hexagonal MgB2, niobium replacing magnesium, Nb doping level: 12.5% by GGA-PBEsol -> N(E) within ~0.4 eV of EF 0.280 states/eV per atom
Ag5Au7 in C2/m, platinum replacing silver (next to 5 Ag and 7 Au), substituted fraction x = 1/15 by GGA-PBEsol -> N(E) within ~0.4 eV of EF 0.261 states/eV per atom